First-principles data

BaSb2Te4 in P6_3mc, No. 186, temperature: 300, doping: 20
functional: a constant relaxation time in r2SCAN with spin-orbit coupling
Seebeck coefficient with 10²⁰ electrons per cm³ at 300 K from the bands alone: -42 μV/K
Seebeck coefficient with 10²⁰ holes per cm³ at 300 K from the bands alone: 111 μV/K